crystal & symmetry & case & method & remark & result \\
\hline
an extra O atom in amorphous VN & - & begun with parallel moments, in one cell, at the highest saddle of the easiest endless path, with nearby atoms V 1.85, V 1.94, V 1.98, V 2.13, V 2.17 Å away, without zero-point energy & DFT-PBEsol & not checked against measurements; for H in metallic glasses such barriers are mostly above the measured ones; a learned potential made the glass & activation energy of permeation (per atom, from triplet O2 gas) -0.24 eV \\
monoclinic hafnium dioxide & P2$_{1}$/c, no. 14 & Sr$_{Hf}$–Li$_{i}$ complex, charge 0, spin 1/2, about C1 symmetry, nucleus: O with 3 Hf at 2.03 to 2.13 Å, 2.77 Å from the atom with the most spin & DD-PBE0 on HSE06 geometries & this charge is never the stable one; the sign means little, as η is near 1 & quadrupole coupling eQVzz/h of ¹⁷O -0.69 MHz \\
H$_{3}$PO$_{4}$-assisted Si-N hydrolysis step in aqueous etching of SiBN (modeled by the Si(NH$_{2}$)$_{3}$-NHBH$_{2}$ cluster) & - & 3 extra explicit H2O, [etchant] = 1 M, associative pathway & PBE0-D3(BJ)/SMD//B3LYP-D4 & this method missed its lab check; in ωB97M-V/SMD it lies below a neighboring minimum, so is no barrier from that side & Gibbs energy of the third transition state relative to the separated reactants (H transfer, 25 °C) -66.5 kJ/mol \\
the reaction ScCp3* → Sc(cyclo[CCHCHCHCH])Cp2* + H* on Sc/Si-terminated ScSi(010) (axes c < a < b) & - & - & r2SCAN+rVV10//rev-vdW-DF2 & the same calculation in rev-vdW-DF2 missed its lab check & energy of the transition state relative to the gas-phase reactant -1.52 eV \\
polar orthorhombic (Pca21) HfO2 with La on 6.25% of the cation sites and compensating vacancies on 1.56% of the O sites, with the dopants filling adjacent cation planes in turn, normal to the polar phase's c axis & - & stress-free, Hf30La2O63 cell & DFT-r2SCAN & not checked against measurements & Hill bulk modulus 202 GPa; Hill shear modulus 106 GPa \\
AlHCl$_{2}$ adsorbed on the Al-terminated Ni$_{2}$Al$_{3}$(10-11) surface & - & - & r2SCAN+rVV10//rev-vdW-DF2 & the same calculation in rev-vdW-DF2 missed its lab check on binding energies & harmonic free energy of adsorption at 10 Pa (200 °C) -1.22 eV; harmonic free energy of adsorption at 10 Pa (300 °C) -0.96 eV; harmonic free energy of adsorption at 10 Pa (400 °C) -0.71 eV \\
amorphous gallium-zinc oxide (1:2 Ga:Zn) & - & O atom (neighbours Ga at 1.83 Å (which has 4 O), Ga at 1.84 Å (4 O), Zn at 2.13 Å (4 O); 3.5 Å from the defect) at an O vacancy (charge +2; the missing O was bonded to 1 Ga and 2 Zn; nearest metals Ga at 1.9 Å, Zn at 2.6 Å, Zn at 3.0 Å, Ga at 3.0 Å and Zn at 3.6 Å) & HSE06 ΔSCF on r2SCAN geometries & not checked against measurements; a learned potential made the glass; without the cell's charged background, about 0.2 eV higher per unit of positive charge & core-level O 1s binding-energy shift (relative to its element's mean in the defect-free film) -0.35 eV \\
hafnon (hafnium(IV) silicate) & - & Al$_{Si}$–Al$_{Si}$ complex, charge -1, spin 1/2, about Cs symmetry, nucleus: O with 1 Al at 1.81 Å and 2 Hf at 2.19 to 2.33 Å, with the most spin & r2SCAN on HSE06 geometries & this charge is never the stable one & quadrupole coupling eQVzz/h of ¹⁷O -10.2 MHz; net spin on the atom (in its Voronoi cell) 0.624 electrons \\
OH adsorbed on an IrSi(011) slab (axes b < a < c), Si-terminated and precovered with 15.3 Si per nm² & - & surface cell area 1.57 nm² & rev-vdW-DF2 & the layer is metastable & shortest bond from adsorbate O to surface Si 1.66 Å; O-H bond length within the adsorbate 0.97 Å \\
the bcc W(110) / Mo-terminated A15 Mo3Si(001) junction & - & listed from the bottom up, matched at 20:6 surface cells, strained by up to 1.7%, each crystal's close-packed rows turned from the last one's by 10° & DFT-r2SCAN & an idealized interface; the two crystals' first layers interlock; a layer is distorted or partly rebuilt; a lower structure may exist & interlayer spacing (between the lower W and the upper Mo3Si) 0.25 Å \\
CoCp2 adsorbed on Co/Si-terminated CoSi(100) precovered with 5.1 CH3 per nm² & - & surface cell area 1.56 nm² & rev-vdW-DF2 & - & net Bader charge on the adsorbate 0.29 e; work function change on adsorption -0.74 eV; highest harmonic wavenumber of the adsorbate 3154 cm-1 \\
amorphous gallium-zinc oxide (2:1 Ga:Zn) & - & Ga atom (neighbours O at 1.82, 1.85, 1.89 and 1.92 Å; nearest metal Zn at 2.63 Å; 2.88 Å from the defect) at interstitial H (charge +1; as a hydroxyl; nearest metals Ga at 2.4 Å, Ga at 2.4 Å, Ga at 2.6 Å, Ga at 2.9 Å and Ga at 2.9 Å) & DFT-r2SCAN & such values missed their lab check; a learned potential made the glass; includes a lasting rearrangement of the glass; the sign means little, as η is near 1 & quadrupole coupling C_Q of ⁷¹Ga -23.9 MHz; field-gradient asymmetry η 0.99 \\